First-principles data

alpha-GeSe (space group Pnma, #62), As_{Ge} defect by r2SCAN+rVV10 → minimum As–Se interatomic distance in charge state +1 2.42 Å, magnitude of the As displacement from its lattice site for defect charge +1 0.27 Å, minimum As–Se interatomic distance in charge state -1 2.46 Å, magnitude of the As displacement from its lattice site for defect charge -1 0.89 Å
wurtzite CdSe (space group P6_3mc, #186), As_{i} defect by DD-RSH-CAM (remark: this charge state isn't settled) → minimum As–Se interatomic distance in charge state +3 2.45 Å, minimum As–Cd interatomic distance in charge state +1 2.47 Å, minimum As–Se interatomic distance in charge state 0 2.38 Å, minimum As–Se interatomic distance in charge state -1 2.38 Å
Ge4Se3S (space group P-1, #2), As_{Ge} defect, ordered alloy, Wyckoff 2i, site coordination 1 S + 2 Se, d_avg = 2.53 Å by r2SCAN+rVV10 → minimum As–Se interatomic distance in charge state -1 2.46 Å, magnitude of the As displacement from its lattice site for defect charge -1 0.95 Å